formula & space group & method & remark & enthalpy of mixing ΔH$_{mix}$ from the P$\bar{3}$m1 end members Al$_{2}$Ni and Al$_{2}$Co [meV per atom] \\
\hline
Al$_{6}$CoNi$_{2}$ & P$\bar{3}$1m, trigonal & r²SCAN & doubtful: it includes the strain energy of another functional's geometry & 18.67 \\